DFT results

Task: estimate the DFT-r2SCAN result for the (100) cotunnite-type calcium difluoride surface (F termination above F and 2 Ca, from the bulk band edges).
Answer: electron affinity (EA) 0.03 eV

Task: estimate the DFT-HSE06 result for the (10-10) surface of Pr2O2Se (P-3m1) (ending in half a plane of Se over PrO, from the bulk band edges) (remark: 4f levels left out).
Answer: electron affinity (EA) 2.82 eV

Q: What does DFT-r2SCAN give for the (101) Hf₃O₈Si surface (#121) (O termination above Hf and O, from the bulk band edges)?
A: The electron affinity (EA) is 1.75 eV.

Task: estimate the DFT-HSE06 result for the (100) AgSeTl surface (#62) (a half-occupied layer of Tl termination above AgSe, AgSe and 2 Tl, from the bulk band edges).
Answer: electron affinity (EA) 3.16 eV

Task: estimate the DFT-r2SCAN result for a (110) slab of NdP₃O₉ (neodymium metaphosphate) (#20) (NdO termination above 2 O, from the bulk band edges) (remark: 4f levels left out).
Answer: electron affinity (EA) 0.63 eV

Task: estimate the DFT-r2SCAN result for the (011) surface of CuAlSeS (I212121) (ending in Se over Al, from the bulk band edges).
Answer: electron affinity (EA) 3.61 eV

Q: What does DFT-HSE06 give for the (001) O₂₁S₆Sb₂ surface (#2) (O termination above O and S, from the bulk band edges)?
A: The electron affinity (EA) is 3.92 eV.

Task: estimate the r2SCAN+U result for the (101̄1) Nb₃O₆Ti surface (#148) (O termination above O and Nb, from the bulk band edges).
Answer: electron affinity (EA) 3.87 eV

Task: estimate the r2SCAN+U result for the (001) surface of NiSeO4 (Cmcm) (ending in half a plane of Ni over O, from the bulk band edges).
Answer: electron affinity (EA) 3.79 eV

Task: estimate the r2SCAN+rVV10 result for the (110) C₆H₄Cl₃CsN₂O₃ surface (#11) (a half-occupied layer of H termination above 2 H, N, O, a half-occupied layer of H and OCl, from the bulk band edges).
Answer: electron affinity (EA) 1.62 eV

Q: What does r2SCAN+U give for the (110) MoO₆Sr₂Ta surface (#87) (Sr₂O₂ termination above O, from the bulk band edges)?
A: The electron affinity (EA) is 0.52 eV.

Task: estimate the DFT-r2SCAN result for the (100) GeO₁₆Sn₇ surface (#71) (4 O termination above Sn₇GeO₈, from the bulk band edges).
Answer: electron affinity (EA) 6.41 eV

Task: estimate the DFT-r2SCAN result for the (131) CuLa₄LiO₈ surface (#65) (a half-occupied layer of O termination above 2 La, from the bulk band edges).
Answer: electron affinity (EA) 4.36 eV

Task: estimate the r2SCAN+rVV10 result for the (001) Cd₂CuGaSe₄ surface (#121) (a half-occupied layer of Cd termination above 2 Se, from the bulk band edges).
Answer: electron affinity (EA) 4.30 eV

Task: estimate the DFT-HSE06 result for the (010) surface of LiH2PO3 (Pna21) (ending in H over H (out of Li2H2), PO, O, O, H, Li2H (out of Li2H2) and O, from the bulk band edges).
Answer: electron affinity (EA) -1.30 eV

Task: estimate the DFT-HSE06 result for the (100) surface of quadruple perovskite YCu3Fe4O12 (Im-3) (ending in half a plane of Fe over 2 O, from the bulk band edges).
Answer: electron affinity (EA) 5.31 eV

Task: estimate the DFT-HSE06 result for the (100) BeCdTe₂ surface (#26) (CdTe termination above BeTe, from the bulk band edges).
Answer: electron affinity (EA) 2.90 eV

Task: estimate the DFT-HSE06 result for the (010) surface of Al2TiO5 (Cmc21) (ending in O (out of AlO2) over Ti, O, O, Al, AlO (out of AlO2) and 2 O, from the bulk band edges).
Answer: electron affinity (EA) 5.33 eV

Task: estimate the DFT-r2SCAN result for the (101) natisite-type GeNa₂O₅Ti surface (a half-occupied layer of Na termination above 2 O, from the bulk band edges).
Answer: electron affinity (EA) 1.96 eV

Q: What does DFT-HSE06 give for the (101̄1) CsO₈P₂Sb surface (#147) (a half-occupied layer of Cs termination above O, from the bulk band edges)?
A: The electron affinity (EA) is 3.34 eV.

Task: estimate the DFT-r2SCAN result for the (11̄0) F₆RuSr surface (#2) (F termination above F and F, from the bulk band edges).
Answer: electron affinity (EA) 6.40 eV

Task: estimate the DFT-r2SCAN result for the (110) surface of Ta2MoO6 (C2/m) (ending in O over O and Ta, from the bulk band edges).
Answer: electron affinity (EA) 4.09 eV

Q: What does DFT-HSE06 give for the (010) CaGa₂Mg₂N₄ surface (#8) (CaGa2Mg2N4 termination above CaGa2Mg2N4, from the bulk band edges)?
A: The electron affinity (EA) is 2.32 eV.

Task: estimate the DFT-HSE06 result for the (101) Ba₄OP₂ surface (#139) (BaO termination above Ba, from the bulk band edges).
Answer: electron affinity (EA) 1.08 eV

Q: What does DFT-HSE06 give for the (100) cubic sodium hexahydroaluminate surface (NaAlH₄ termination above H, from the bulk band edges)?
A: The electron affinity (EA) is 0.92 eV.

Task: estimate the DFT-HSE06 result for the (130) BO₂SeY surface (#36) (Se termination above O, from the bulk band edges).
Answer: electron affinity (EA) 3.31 eV

Q: What does DFT-r2SCAN give for the (001) MgO₈Zn₇ surface (#8) (Zn₂O₂ termination above MgZnO₂, from the bulk band edges)?
A: The electron affinity (EA) is 4.77 eV.

Task: estimate the DFT-r2SCAN result for the (001) BaMnPr₂S₅ surface (#140) (a half-occupied layer of S termination above Pr₂S, from the bulk band edges) (remark: 4f levels left out).
Answer: electron affinity (EA) 4.67 eV

Q: What does DFT-HSE06 give for the (110) Cd₄S₂SeTe surface (#121) (Cd₂TeSe termination above Cd, from the bulk band edges)?
A: The electron affinity (EA) is 4.72 eV.

Task: estimate the DFT-r2SCAN result for the (010) MnS₅Sr₂Zr surface (#36) (a half-occupied layer of S termination above MnS, from the bulk band edges).
Answer: electron affinity (EA) 5.11 eV

Task: estimate the DFT-r2SCAN result for the (001) NaNdO₂ surface (#141) (O termination above NaNd, from the bulk band edges) (remark: 4f levels left out).
Answer: electron affinity (EA) 0.31 eV

Q: What does DFT-HSE06 give for a (0001) slab of MgHfO₃ (magnesium hafnate) (#148) (Mg termination above 3 O, from the bulk band edges)?
A: The electron affinity (EA) is 0.02 eV.